Simulation summary

Zr2Zn3Al [Pmm2] | r2SCAN+rVV10 | elongation of the crystal's equilibrium form 1 | equilibrium morphology flatness 1.14 | ⟨γ⟩_Wulff 1.931 J/m² | formation energy of a 5-nanometer particle -0.175 eV/atom | sphericity (Wulff construction) 0.95
thortveitite-type cadmium pyrovanadate | r²SCAN | ΔE_f -2.18 eV/atom